Relaxed structures from a DFT study of Ni on Al's site in Al7BN8 (Cm)

They can include metastable forms and reference structures, such as a clean host or a free molecule. Learned potentials proposed many of the starting structures, and made any amorphous part.

A periodic cell (Al41B6N48Ni, charge +2, atomic moments summing to 4.1 μB), relaxed in r2SCAN with forces of up to 0.18 eV/Å left:
96
Lattice="9.7657 0 0.0055 4.8829 -9.1373 0.0027 -0.0177 0 -10.5579" pbc="T T T"
Al 4.858 -3.042 -10.55
Al 5.003 -6.069 -10.548
Al 9.754 -6.085 -10.547
N 12.894 -6.099 -10.51
N 8.012 -3.065 -10.533
Al 9.887 -3.052 -10.531
N 3.138 -0.007 -10.535
Al 5.006 -0.011 -10.536
Al 12.236 -7.643 -9.774
N 5.553 -7.641 -9.701
Al 7.364 -1.583 -9.661
Al 7.44 -7.651 -9.641
N 10.38 -7.588 -9.621
Al 2.469 -4.605 -9.629
N 10.364 -4.596 -9.612
N 5.464 -4.544 -9.614
Al 7.353 -4.541 -9.641
Al 2.489 -1.487 -9.642
N 5.493 -1.55 -9.628
N 10.369 -1.497 -9.626
N 12.993 -7.968 -8.069
Ni 5.032 -7.704 -7.914
Al 9.797 -4.523 -7.856
Al 9.819 -1.56 -7.868
Al 4.963 -1.511 -7.857
N 7.954 -7.739 -7.784
Al 9.877 -7.61 -7.836
Al 4.935 -4.577 -7.843
N 7.894 -4.458 -7.788
N 7.914 -1.73 -7.801
N 3.055 -1.374 -7.793
N 2.997 -4.675 -7.727
B 7.407 -9.136 -6.988
N 10.441 -9.13 -6.979
N 5.517 -6.118 -6.996
Al 7.38 -6.114 -6.979
N 10.616 -6.027 -6.967
N 5.693 -3.056 -7.001
B 7.327 -3.079 -6.984
N 10.42 -3.035 -6.974
N 0.898 -0.04 -6.988
Al 2.49 -2.965 -6.947
Al 7.375 -0.148 -6.949
B 12.075 -5.663 -6.749
N 7.872 -9.126 -5.393
N 12.715 -6.024 -5.401
N 7.855 -3.045 -5.393
Al 9.771 -9.132 -5.256
N 12.903 -9.127 -5.251
Al 4.863 -6.073 -5.267
N 7.998 -6.083 -5.252
Al 9.751 -3.036 -5.255
Al 5.006 -9.129 -5.227
Al 9.858 -6.074 -5.204
N 3.131 -3.022 -5.233
Al 5.008 -3.033 -5.239
N 5.484 -7.57 -4.366
Al 7.372 -7.573 -4.357
Al 12.241 -7.636 -4.365
N 5.486 -4.587 -4.353
Al 7.367 -4.593 -4.355
N 10.371 -7.625 -4.349
Al 2.482 -4.473 -4.298
N 10.374 -4.528 -4.331
Al 2.497 -1.534 -4.342
N 5.498 -1.488 -4.345
Al 7.377 -1.493 -4.35
N 10.382 -1.538 -4.348
Al 4.952 -7.617 -2.578
Al 9.841 -7.602 -2.563
Al 9.829 -4.574 -2.554
Al 4.962 -4.548 -2.567
Al 4.954 -1.533 -2.565
Al 9.844 -1.513 -2.57
N 12.802 -7.726 -2.531
N 7.922 -7.482 -2.516
N 7.916 -4.7 -2.516
N 3.045 -4.432 -2.49
N 3.039 -1.649 -2.504
N 7.926 -1.401 -2.523
N 5.552 -9.129 -1.728
Al 7.392 -9.133 -1.698
N 10.597 -9.136 -1.731
N 5.712 -6.088 -1.737
B 7.345 -6.091 -1.727
N 10.43 -6.088 -1.699
Al 12.271 -6.084 -1.698
Al 7.384 -3.051 -1.698
B 2.454 -3.037 -1.699
N 5.545 -3.041 -1.702
N 10.594 -3.041 -1.723
B 7.343 -0.028 -1.744
N 7.879 -0.043 -0.176
N 7.869 -6.09 -0.113
N 2.978 -3.05 -0.091
Al 9.773 -0.033 -0.024

A periodic cell (Al41B6N48Ni, charge -1, atomic moments summing to 1.8 μB), relaxed in r2SCAN with forces of up to 0.13 eV/Å left:
96
Lattice="9.7657 0 0.0055 4.8829 -9.1373 0.0027 -0.0177 0 -10.5579" pbc="T T T"
Al 5.001 -6.106 -10.541
N 12.895 -6.091 -10.539
N 8.013 -3.052 -10.543
Al 9.884 -3.036 -10.538
N 3.033 -0.003 -10.529
Ni 5.029 -0.004 -10.511
Al 12.229 -7.577 -9.651
Al 2.481 -4.605 -9.655
Al 7.364 -4.539 -9.652
Al 7.346 -1.566 -9.654
Al 7.371 -7.654 -9.647
N 5.479 -7.64 -9.634
N 10.383 -7.467 -9.584
N 5.488 -4.574 -9.64
N 10.369 -4.568 -9.637
N 5.5 -1.676 -9.585
Al 2.489 -1.489 -9.649
N 10.363 -1.501 -9.631
Al 4.945 -7.604 -7.863
Al 9.828 -7.615 -7.854
Al 4.951 -4.583 -7.865
Al 9.834 -4.558 -7.862
Al 4.946 -1.525 -7.856
Al 9.827 -1.537 -7.86
N 7.909 -7.743 -7.79
N 12.797 -7.49 -7.792
N 3.03 -4.694 -7.805
N 7.914 -4.45 -7.802
N 7.913 -1.654 -7.795
N 3.028 -1.401 -7.792
N 5.536 -6.094 -6.994
Al 7.377 -6.096 -6.982
N 10.587 -6.078 -6.998
B 12.212 -6.094 -6.994
N 5.703 -3.061 -7
Al 2.493 -3.047 -6.984
B 7.329 -3.05 -6.997
N 10.418 -3.046 -6.991
N 0.813 -0.001 -7.019
B 2.449 -0.004 -7.006
N 5.533 -0.001 -6.996
Al 7.374 -0.003 -6.986
N 12.747 -6.094 -5.391
N 7.865 -3.05 -5.394
N 2.981 -0.003 -5.399
Al 4.88 -6.097 -5.28
N 8.016 -6.091 -5.254
Al 9.892 -6.087 -5.252
N 3.133 -3.052 -5.257
Al 5.01 -3.055 -5.254
Al 9.763 -3.044 -5.276
Al 0.129 -0.001 -5.263
Al 4.881 -0.002 -5.275
N 8.014 -0.003 -5.256
N 5.505 -7.592 -4.364
Al 7.387 -7.587 -4.363
N 10.374 -7.632 -4.361
Al 12.254 -7.649 -4.361
N 5.495 -4.603 -4.354
Al 7.376 -4.604 -4.365
Al 2.493 -4.539 -4.367
N 10.378 -4.538 -4.352
Al 2.504 -1.556 -4.365
N 5.491 -1.508 -4.364
Al 7.372 -1.494 -4.364
N 10.388 -1.548 -4.361
Al 4.961 -7.626 -2.587
Al 9.849 -7.618 -2.558
Al 4.959 -4.561 -2.576
Al 9.841 -4.58 -2.574
Al 4.968 -1.524 -2.561
Al 9.845 -1.515 -2.584
N 12.821 -7.727 -2.531
N 7.927 -7.494 -2.52
N 7.925 -4.698 -2.525
N 3.044 -4.447 -2.528
N 3.045 -1.65 -2.523
N 7.94 -1.419 -2.535
N 5.762 0 -1.829
N 5.713 -6.097 -1.743
B 7.342 -6.099 -1.714
N 10.431 -6.086 -1.716
Al 12.271 -6.095 -1.703
N 5.549 -3.054 -1.718
B 2.459 -3.045 -1.717
Al 7.389 -3.049 -1.706
N 10.595 -3.043 -1.74
N 0.652 -0.001 -1.731
Al 2.502 -0.004 -1.69
B 7.324 -0.002 -1.73
N 7.866 -6.089 -0.128
N 2.983 -3.055 -0.131
N 7.862 -0.003 -0.125
Al 9.764 -6.078 0.003
Al 4.881 -3.065 0.002
Al 0.006 -0.003 -0.003

A periodic cell (Al41B6N48Ni, charge +1, atomic moments summing to 1.7 μB), relaxed in r2SCAN:
96
Lattice="9.7657 0 0.0055 4.8829 -9.1373 0.0027 -0.0177 0 -10.5579" pbc="T T T"
Al -0.007 -0.001 -10.553
Al 5.007 -6.095 -10.541
N 12.893 -6.095 -10.535
N 8.01 -3.048 -10.539
Al 9.89 -3.046 -10.538
N 3.141 -0.003 -10.487
Ni 5.03 0 -10.527
Al 12.263 -7.584 -9.658
N 5.457 -1.583 -9.652
Al 7.383 -1.558 -9.662
N 5.493 -7.642 -9.636
Al 7.369 -7.619 -9.616
N 10.342 -7.555 -9.643
Al 2.477 -4.614 -9.643
N 10.362 -4.597 -9.633
N 5.481 -4.542 -9.637
Al 7.361 -4.529 -9.641
Al 2.483 -1.524 -9.621
N 10.373 -1.497 -9.634
Al 4.945 -7.606 -7.857
Al 4.938 -4.584 -7.859
Al 9.822 -4.556 -7.854
Al 9.828 -1.535 -7.853
N 7.904 -7.738 -7.787
Al 9.803 -7.629 -7.832
N 12.783 -7.494 -7.811
N 3.022 -4.7 -7.802
N 7.906 -4.444 -7.8
N 7.9 -1.65 -7.815
Al 4.919 -1.508 -7.837
N 3.022 -1.404 -7.791
N 5.529 -6.093 -6.996
Al 7.369 -6.087 -6.971
N 10.579 -6.096 -7.021
B 12.209 -6.092 -7.001
Al 2.486 -3.055 -6.974
B 7.327 -3.051 -7.005
N 5.696 -3.042 -7.029
N 10.412 -3.046 -6.992
N 0.811 -0.001 -7.017
B 2.437 -0.004 -6.993
N 5.53 -0.001 -6.999
Al 7.373 -0.004 -6.985
N 12.738 -6.098 -5.402
N 7.856 -3.047 -5.406
N 2.976 -0.003 -5.402
Al 4.873 -6.097 -5.279
N 8.02 -6.095 -5.251
Al 9.895 -6.094 -5.252
N 3.138 -3.047 -5.255
Al 5.014 -3.048 -5.258
Al 9.757 -3.045 -5.275
Al 0.129 -0.001 -5.258
Al 4.875 -0.003 -5.272
N 8.018 -0.003 -5.263
Al 12.267 -7.652 -4.366
N 5.499 -7.592 -4.355
Al 7.379 -7.587 -4.367
N 5.499 -4.599 -4.366
Al 7.379 -4.603 -4.369
Al 2.497 -4.54 -4.372
N 10.382 -4.543 -4.361
Al 2.496 -1.557 -4.37
N 5.502 -1.496 -4.353
Al 7.385 -1.492 -4.369
N 10.382 -1.549 -4.353
N 10.383 -7.646 -4.348
Al 4.974 -7.627 -2.577
Al 9.837 -7.584 -2.576
Al 4.961 -4.566 -2.593
Al 9.844 -4.576 -2.588
Al 4.954 -1.559 -2.581
Al 9.858 -1.515 -2.575
N 12.82 -7.751 -2.516
N 7.931 -7.495 -2.511
N 7.926 -4.7 -2.521
N 3.044 -4.446 -2.525
N 3.047 -1.651 -2.515
N 7.939 -1.396 -2.52
N 5.76 -0.004 -1.752
N 5.714 -6.091 -1.74
B 7.337 -6.088 -1.717
N 10.435 -6.085 -1.718
Al 12.277 -6.093 -1.705
B 2.454 -3.059 -1.72
N 5.552 -3.057 -1.722
Al 7.394 -3.052 -1.709
N 10.596 -3.049 -1.737
N 0.686 -0.002 -1.703
Al 2.527 -0.005 -1.712
B 7.382 -0.003 -1.73
N 7.859 -6.087 -0.118
N 2.974 -3.058 -0.122
N 7.867 -0.003 -0.123
Al 9.744 -6.056 -0.024
Al 4.857 -3.084 -0.03

A periodic cell (Al41B6N48Ni, charge +1, atomic moments summing to 3.4 μB), relaxed in r2SCAN with forces of up to 0.16 eV/Å left:
96
Lattice="9.7657 0 0.0055 4.8829 -9.1373 0.0027 -0.0177 0 -10.5579" pbc="T T T"
Ni 5.006 -0.003 -10.551
Al 4.999 -6.095 -10.538
N 12.884 -6.096 -10.531
N 8.001 -3.044 -10.533
Al 9.882 -3.046 -10.535
N 3.113 -0.002 -10.531
N 5.488 -7.641 -9.636
Al 7.361 -7.632 -9.625
N 10.354 -7.572 -9.633
Al 12.262 -7.595 -9.646
Al 2.48 -4.611 -9.641
N 10.364 -4.598 -9.637
N 5.481 -4.544 -9.639
Al 7.362 -4.531 -9.639
N 5.476 -1.573 -9.636
Al 2.48 -1.509 -9.627
Al 7.38 -1.546 -9.648
N 10.371 -1.5 -9.633
Al 4.949 -7.607 -7.855
Al 4.946 -4.583 -7.859
Al 9.83 -4.558 -7.856
Al 9.832 -1.535 -7.852
N 7.916 -7.743 -7.795
Al 9.827 -7.635 -7.835
N 12.792 -7.491 -7.802
N 3.029 -4.701 -7.8
N 7.911 -4.44 -7.798
N 7.911 -1.649 -7.803
Al 4.943 -1.507 -7.84
N 3.032 -1.399 -7.797
N 5.537 -6.094 -6.997
Al 7.377 -6.085 -6.976
N 10.583 -6.095 -7.016
B 12.214 -6.092 -6.996
Al 2.494 -3.055 -6.978
N 5.701 -3.046 -7.019
B 7.331 -3.046 -6.999
N 10.419 -3.048 -6.994
N 0.819 -0.002 -7.017
B 2.443 -0.004 -6.993
N 5.539 -0.003 -6.987
Al 7.379 -0.002 -6.98
N 12.74 -6.095 -5.398
N 7.857 -3.047 -5.402
N 2.976 -0.003 -5.405
Al 4.875 -6.095 -5.279
N 8.019 -6.095 -5.255
Al 9.896 -6.095 -5.251
N 3.135 -3.047 -5.257
Al 5.011 -3.048 -5.256
Al 9.758 -3.048 -5.277
Al 0.127 -0.003 -5.259
Al 4.876 -0.003 -5.272
N 8.017 -0.002 -5.257
Al 12.263 -7.651 -4.363
N 5.496 -7.591 -4.36
Al 7.374 -7.585 -4.371
N 5.496 -4.597 -4.363
Al 7.377 -4.603 -4.368
Al 2.495 -4.538 -4.369
N 10.378 -4.545 -4.359
Al 2.491 -1.558 -4.374
N 10.377 -1.552 -4.357
N 5.499 -1.498 -4.352
Al 7.381 -1.49 -4.366
N 10.379 -7.646 -4.347
Al 4.969 -7.629 -2.582
Al 9.828 -7.592 -2.577
Al 4.96 -4.562 -2.587
Al 9.843 -4.582 -2.583
Al 4.946 -1.553 -2.582
Al 9.851 -1.515 -2.579
N 12.816 -7.747 -2.516
N 7.922 -7.492 -2.52
N 7.924 -4.701 -2.519
N 3.041 -4.442 -2.521
N 3.039 -1.652 -2.524
N 7.933 -1.395 -2.519
N 5.757 -0.006 -1.757
N 5.708 -6.092 -1.737
B 7.333 -6.091 -1.723
N 10.433 -6.095 -1.716
Al 12.273 -6.095 -1.703
B 2.451 -3.053 -1.724
N 5.552 -3.05 -1.719
N 10.59 -3.052 -1.733
Al 7.392 -3.046 -1.704
N 0.672 -0.003 -1.717
Al 2.508 -0.003 -1.722
B 7.38 0 -1.723
N 7.859 -6.095 -0.123
N 2.977 -3.046 -0.125
N 7.882 -0.001 -0.124
Al 9.752 -6.077 -0.016
Al 4.87 -3.065 -0.018
Al 0.016 -0.003 -0.003

A periodic cell (Al41B6N48Ni, charge +3), relaxed in r2SCAN with forces of up to 0.17 eV/Å left:
96
Lattice="9.7657 0 0.0055 4.8829 -9.1373 0.0027 -0.0177 0 -10.5579" pbc="T T T"
Al 4.898 -9.136 -10.545
N 8.096 -9.134 -10.516
Al 5.019 -6.081 -10.538
N 12.898 -6.096 -10.529
Al 9.904 -3.053 -10.533
N 8.018 -3.043 -10.528
N 10.351 -7.625 -9.654
N 5.509 -7.639 -9.635
Al 7.377 -7.597 -9.608
Al 12.321 -7.592 -9.643
Al 2.486 -4.617 -9.632
N 10.368 -4.623 -9.628
N 5.489 -4.517 -9.629
Al 7.37 -4.521 -9.625
Al 2.495 -1.539 -9.612
N 5.474 -1.517 -9.649
Al 7.438 -1.549 -9.641
N 10.391 -1.495 -9.631
N 7.915 -7.737 -7.793
Al 4.965 -7.606 -7.845
Al 9.802 -7.641 -7.796
N 12.795 -7.494 -7.805
N 3.029 -4.705 -7.798
Al 4.942 -4.581 -7.849
Al 9.825 -4.555 -7.845
N 7.913 -4.435 -7.791
N 7.913 -1.645 -7.805
Al 4.922 -1.496 -7.797
Al 9.848 -1.53 -7.84
N 3.033 -1.402 -7.795
N 5.709 -9.136 -7.01
N 10.428 -9.136 -6.977
N 5.538 -6.089 -6.994
Al 7.377 -6.077 -6.967
N 10.592 -6.104 -7.031
B 12.227 -6.09 -7
Al 2.493 -3.064 -6.972
B 7.343 -3.054 -7
N 5.708 -3.033 -7.033
N 10.421 -3.047 -6.99
B 2.441 -0.003 -6.983
Al 7.39 -0.002 -6.97
N 12.738 -6.096 -5.401
N 7.856 -3.044 -5.402
N 2.978 -0.002 -5.405
Al 5.015 -9.136 -5.25
Al 4.876 -6.091 -5.277
N 8.03 -6.096 -5.251
Al 9.903 -6.091 -5.251
N 3.147 -3.042 -5.255
Al 5.02 -3.045 -5.252
Al 9.759 -3.045 -5.273
Al 4.877 0.001 -5.258
N 8.026 -0.001 -5.254
Al 12.279 -7.652 -4.364
N 5.493 -7.587 -4.351
Al 7.372 -7.58 -4.376
N 5.503 -4.593 -4.365
Al 7.384 -4.605 -4.369
Al 2.502 -4.537 -4.374
N 10.388 -4.543 -4.362
Al 2.489 -1.559 -4.378
Al 7.397 -1.487 -4.366
N 10.395 -7.648 -4.339
N 5.513 -1.488 -4.342
N 10.377 -1.548 -4.348
Al 4.988 -7.621 -2.572
Al 9.809 -7.544 -2.597
Al 4.967 -4.563 -2.593
Al 9.849 -4.57 -2.591
Al 4.928 -1.592 -2.599
Al 9.874 -1.514 -2.569
N 12.814 -7.764 -2.498
N 7.925 -7.486 -2.516
N 7.93 -4.699 -2.515
N 3.047 -4.44 -2.517
N 3.042 -1.653 -2.518
N 7.931 -1.376 -2.498
N 5.58 -9.136 -1.693
N 10.631 -9.135 -1.714
N 5.715 -6.083 -1.736
B 7.333 -6.073 -1.722
N 10.441 -6.089 -1.716
Al 12.283 -6.088 -1.698
B 2.453 -3.068 -1.724
Al 7.401 -3.054 -1.698
N 10.597 -3.052 -1.73
N 5.559 -3.046 -1.715
Al 2.529 0 -1.749
B 7.443 -0.004 -1.715
N 7.86 -6.086 -0.115
N 2.979 -3.053 -0.119
N 7.892 -0.003 -0.114
Al 9.733 -6.051 -0.041
Al 4.853 -3.083 -0.039
Ni 5.074 -0.002 0.001

A periodic cell (Al41B6N48Ni, charge -3), relaxed in r2SCAN with forces of up to 0.34 eV/Å left:
96
Lattice="9.7657 0 0.0055 4.8829 -9.1373 0.0027 -0.0177 0 -10.5579" pbc="T T T"
Al 4.989 -6.086 -10.542
N 12.886 -6.109 -10.539
Al 9.874 -3.055 -10.538
N 8.005 -3.034 -10.542
N 2.883 -0.003 -10.45
Al 12.201 -7.63 -9.685
Al 2.473 -4.621 -9.671
N 5.475 -4.538 -9.652
Al 7.355 -4.522 -9.669
Al 7.319 -1.513 -9.689
N 5.481 -7.603 -9.619
Al 7.371 -7.627 -9.628
N 10.379 -7.555 -9.599
N 10.358 -4.602 -9.648
N 5.496 -1.584 -9.604
Al 2.488 -1.516 -9.631
N 10.364 -1.537 -9.616
Al 9.836 -7.651 -7.889
Al 4.932 -7.597 -7.867
Al 4.947 -4.562 -7.878
Al 9.831 -4.579 -7.875
Al 4.954 -1.49 -7.892
Al 9.814 -1.544 -7.864
N 7.908 -7.736 -7.769
N 12.791 -7.498 -7.789
N 3.025 -4.699 -7.815
N 7.909 -4.446 -7.814
N 7.907 -1.647 -7.792
N 3.026 -1.407 -7.772
N 5.525 -6.079 -7.001
Al 7.371 -6.086 -6.989
N 10.577 -6.096 -6.995
B 12.199 -6.114 -6.999
Al 2.488 -3.057 -6.992
N 10.409 -3.061 -6.998
N 5.694 -3.043 -6.999
B 7.317 -3.031 -7.002
N 0.806 -0.001 -7.025
B 2.452 -0.003 -7.002
N 5.53 -0.002 -6.962
Al 7.366 -0.004 -6.974
N 12.736 -6.104 -5.393
N 7.854 -3.041 -5.397
N 2.984 -0.003 -5.391
Al 4.868 -6.094 -5.283
N 8.016 -6.071 -5.272
N 3.134 -3.072 -5.274
Al 9.751 -3.048 -5.281
Al 0.12 -0.002 -5.265
Al 9.892 -6.104 -5.238
Al 5.009 -3.037 -5.242
Al 4.886 -0.003 -5.242
N 8.003 -0.003 -5.239
N 5.515 -7.588 -4.398
Al 7.39 -7.568 -4.38
N 5.493 -4.601 -4.361
Al 7.374 -4.596 -4.364
Al 2.492 -4.548 -4.366
N 10.377 -4.54 -4.357
Al 2.506 -1.574 -4.383
N 10.397 -1.554 -4.396
Al 12.241 -7.655 -4.321
N 10.352 -7.634 -4.313
N 5.47 -1.508 -4.316
Al 7.359 -1.49 -4.324
N 12.93 -7.688 -2.55
Al 5.043 -7.618 -2.594
N 7.86 -7.411 -2.565
Al 9.839 -4.601 -2.571
Al 4.956 -4.541 -2.575
N 2.977 -1.732 -2.57
N 8.05 -1.462 -2.555
Al 9.926 -1.522 -2.591
N 7.928 -4.679 -2.534
N 3.047 -4.465 -2.536
Al 9.815 -7.701 -2.433
Al 4.932 -1.441 -2.436
N 6.026 -0.001 -1.928
N 0.735 -0.001 -1.758
N 5.713 -6.066 -1.738
B 7.333 -6.09 -1.739
N 10.448 -6.096 -1.726
Al 12.289 -6.115 -1.714
B 2.45 -3.052 -1.741
N 10.595 -3.073 -1.734
N 5.565 -3.046 -1.729
Al 7.405 -3.029 -1.715
Al 2.635 -0.003 -1.677
B 7.475 0 -1.72
Ni 4.745 -0.005 -0.497
N 7.863 -6.073 -0.125
N 2.981 -3.07 -0.127
N 7.983 -0.003 -0.131
Al 9.77 -6.167 -0.006
Al 4.887 -2.974 -0.01
Al 0.115 -0.001 -0.012

A periodic cell (Al41B6N48Ni, charge -3, atomic moments summing to 1.4 μB), relaxed in r2SCAN with forces of up to 0.14 eV/Å left:
96
Lattice="9.7657 0 0.0055 4.8829 -9.1373 0.0027 -0.0177 0 -10.5579" pbc="T T T"
Al 9.754 -6.135 -10.551
N 7.756 -9.136 -10.499
Al 4.977 -6.083 -10.536
N 12.874 -6.109 -10.533
Al 9.858 -3.055 -10.533
N 7.992 -3.033 -10.535
Al 12.199 -7.622 -9.67
Al 2.468 -4.621 -9.654
Al 7.334 -1.515 -9.676
N 5.473 -7.604 -9.621
Al 7.363 -7.626 -9.639
N 10.375 -7.535 -9.589
N 10.355 -4.592 -9.638
N 5.467 -4.538 -9.645
Al 7.346 -4.517 -9.649
N 5.503 -1.604 -9.595
Al 2.47 -1.512 -9.649
N 10.348 -1.531 -9.619
Al 4.928 -7.597 -7.864
Al 9.832 -7.646 -7.876
Al 4.945 -4.566 -7.869
Al 9.829 -4.571 -7.865
Al 4.946 -1.49 -7.876
Al 9.812 -1.541 -7.859
N 7.905 -7.734 -7.792
N 12.787 -7.495 -7.785
N 3.025 -4.696 -7.804
N 7.908 -4.445 -7.796
N 7.905 -1.646 -7.789
N 3.022 -1.407 -7.801
N 5.533 -6.083 -6.997
Al 7.377 -6.1 -6.974
N 10.581 -6.085 -6.996
B 12.207 -6.104 -6.993
N 10.414 -3.054 -6.992
Al 2.494 -3.044 -6.982
N 5.695 -3.046 -7
B 7.322 -3.035 -6.994
N 0.795 0.001 -7.033
B 2.448 -0.001 -7.014
N 5.521 -0.001 -6.952
Al 7.36 -0.002 -6.964
N 2.964 -0.007 -5.462
N 12.757 -6.093 -5.394
N 7.867 -3.047 -5.393
Al 4.89 -6.096 -5.275
Al 9.896 -6.089 -5.25
N 3.135 -3.052 -5.258
Al 9.766 -3.043 -5.27
Al 0.143 -0.002 -5.26
N 8.018 -6.095 -5.245
Al 5.012 -3.043 -5.242
Al 4.859 -0.005 -5.209
N 8.024 -0.004 -5.241
N 5.534 -7.589 -4.377
N 10.399 -7.609 -4.362
N 5.497 -4.601 -4.354
Al 7.378 -4.601 -4.352
Al 2.499 -4.542 -4.357
N 10.411 -1.552 -4.379
Al 7.427 -7.619 -4.325
Al 12.271 -7.645 -4.343
N 10.381 -4.539 -4.35
Al 2.537 -1.537 -4.337
N 5.499 -1.524 -4.339
Al 7.372 -1.493 -4.332
Al 9.815 -7.7 -2.564
Al 5.025 -7.615 -2.586
Al 9.828 -4.608 -2.565
Al 4.95 -4.535 -2.569
Al 9.904 -1.53 -2.586
N 12.904 -7.702 -2.544
N 7.886 -7.362 -2.466
N 7.921 -4.657 -2.522
N 3.038 -4.495 -2.526
N 2.964 -1.805 -2.498
Al 4.901 -1.414 -2.498
N 8.018 -1.435 -2.541
N 10.829 -9.116 -1.865
N 0.711 -0.004 -1.763
B 12.306 -9.123 -1.719
N 5.702 -6.06 -1.725
B 7.337 -6.068 -1.704
N 10.423 -6.125 -1.726
Al 12.268 -6.128 -1.708
B 2.438 -3.082 -1.72
N 10.573 -3.088 -1.72
N 5.543 -3.022 -1.733
Al 7.383 -3.014 -1.711
Al 2.604 -0.028 -1.742
Ni 4.829 -0.123 -0.24
N 12.847 -9.134 -0.123
N 7.865 -6.057 -0.098
N 2.972 -3.081 -0.109
Al 4.985 -9.136 -0.012
Al 4.876 -2.99 -0.014

A periodic cell (Al41B6N48Ni, charge -2, atomic moments summing to 1 μB), relaxed in r2SCAN with forces of up to 0.17 eV/Å left:
96
Lattice="9.7657 0 0.0055 4.8829 -9.1373 0.0027 -0.0177 0 -10.5579" pbc="T T T"
Al 4.867 -3.002 -10.551
Al 4.995 -6.098 -10.536
Al 9.75 -6.141 -10.548
N 12.89 -6.105 -10.536
N 8.007 -3.038 -10.539
Al 9.877 -3.043 -10.532
N 2.94 -0.003 -10.509
Al 12.204 -7.604 -9.653
Al 2.475 -4.615 -9.661
N 5.48 -4.556 -9.652
Al 7.359 -4.529 -9.658
Al 7.319 -1.54 -9.656
N 5.474 -7.627 -9.622
Al 7.374 -7.647 -9.637
N 10.386 -7.503 -9.558
N 10.362 -4.585 -9.65
N 5.5 -1.638 -9.56
Al 2.492 -1.496 -9.639
N 10.358 -1.514 -9.618
Al 4.938 -7.599 -7.857
Al 9.832 -7.643 -7.863
Al 4.954 -4.567 -7.875
Al 9.837 -4.574 -7.873
Al 4.948 -1.5 -7.864
Al 9.82 -1.543 -7.854
N 7.904 -7.744 -7.775
N 12.798 -7.493 -7.781
N 3.033 -4.698 -7.811
N 7.917 -4.447 -7.807
N 7.913 -1.651 -7.784
N 3.021 -1.399 -7.777
N 5.532 -6.083 -6.996
Al 7.375 -6.091 -6.987
N 10.581 -6.085 -6.989
B 12.203 -6.105 -6.997
Al 2.493 -3.053 -6.989
N 5.699 -3.054 -6.991
N 10.416 -3.058 -6.993
B 7.321 -3.039 -6.999
N 0.807 -0.002 -7.016
B 2.448 -0.003 -6.999
N 5.531 -0.002 -6.961
Al 7.368 -0.003 -6.973
N 12.744 -6.096 -5.388
N 7.862 -3.048 -5.391
N 2.981 -0.003 -5.382
Al 4.875 -6.096 -5.281
N 8.01 -6.082 -5.258
N 3.127 -3.061 -5.26
Al 5.005 -3.054 -5.251
Al 9.758 -3.045 -5.278
Al 0.122 -0.002 -5.261
Al 9.887 -6.088 -5.248
Al 4.883 -0.003 -5.246
N 8.007 -0.003 -5.239
N 5.512 -7.59 -4.377
Al 7.391 -7.58 -4.36
N 5.493 -4.604 -4.354
Al 7.374 -4.599 -4.358
Al 2.492 -4.545 -4.361
N 10.376 -4.536 -4.351
Al 2.509 -1.563 -4.362
N 10.395 -1.551 -4.374
N 10.361 -7.619 -4.347
Al 12.243 -7.645 -4.345
N 5.48 -1.523 -4.348
Al 7.362 -1.499 -4.347
Al 4.985 -7.625 -2.593
Al 4.965 -4.56 -2.57
Al 9.848 -4.581 -2.568
Al 9.868 -1.517 -2.59
N 12.861 -7.701 -2.541
Al 9.853 -7.629 -2.515
N 7.924 -7.485 -2.527
N 7.935 -4.695 -2.525
N 3.053 -4.449 -2.528
N 3.041 -1.658 -2.53
Al 4.971 -1.511 -2.517
N 7.979 -1.444 -2.543
N 5.855 0 -1.945
N 5.717 -6.095 -1.735
B 7.345 -6.101 -1.712
N 10.443 -6.078 -1.713
Al 12.279 -6.096 -1.704
N 5.559 -3.062 -1.715
B 2.462 -3.041 -1.713
Al 7.396 -3.047 -1.706
N 10.6 -3.044 -1.732
N 0.669 -0.002 -1.748
Al 2.529 -0.002 -1.682
B 7.348 -0.001 -1.746
Ni 4.941 -0.002 -0.184
N 7.86 -6.082 -0.128
N 2.978 -3.062 -0.13
N 7.895 -0.004 -0.131
Al 0.041 -0.003 -0.01
